Simulation summary

According to HSE06 hybrid DFT, Rb₃Mg₂Cl₂F₉ [I4/mmm] has a calculated band gap of 5.2 eV.
At the r²SCAN+rVV10 level, BiAl₃O₆ [P3̄] shows a calculated band gap of 3.4 eV.
According to r²SCAN+D4, stibnite-type BiSbSe₃ has a calculated band gap of 1.1 eV.
At the HSE06 hybrid DFT level, high-temperature barium metasilicate shows a calculated band gap of 6.4 eV.